When Li2O (Fm-3m) (-3% biaxial strain in the (001) plane) is calculated with GW (G₀W₀@PBEsol), the calculated E_g (direct) is 8.360 eV.